| Compound | Case | Method | Remark | Anharmonic vibrational frequency in the Morse approximation [cm⁻¹] |
|---|---|---|---|---|
| α-cristobalite SiO2(101) with 4.9 single silanols per nm² | band of the O-H stretch of hydrogen-bonded OH bonded to Hf and Si (one mode per cell) at the reacting site after the step O-SiMe3* + HfCl4 → O-HfCl3* + SiMe3Cl (earlier: SiMe3(NMe2) binds at O-H and loses NMe2 as HNMe2), 1.6 nm² cell | r2SCAN+rVV10 | such values missed their lab check in r2SCAN+rVV10; the product may have lower forms; rough for a hydrogen-bonded group | 3325 |
| hydroxylated m-HfO2(001) surface at a bridging OH coverage of 7.6 nm⁻² | band of the O-H stretch of weakly hydrogen-bonded OH bonded to two Hf (one mode per cell) at the reacting site before the step O-H* + O-MoO2Cl* → (O)2MoO2* + HCl (earlier: MoO2Cl2 binds at O-H and loses Cl as HCl), in-plane cell area of 1.1 nm² | r2SCAN+rVV10 | such values missed their lab check in r2SCAN+rVV10; rough for a hydrogen-bonded group | 3535 |